1. 4H-silicon carbide, under 12 GPa pressure: GFN1-xTB (tight binding) theoretical smallest direct gap 3.135 eV [measured: SiC (cubic, F-43m) at ambient pressure: smallest direct gap 6.0 eV (300 K)]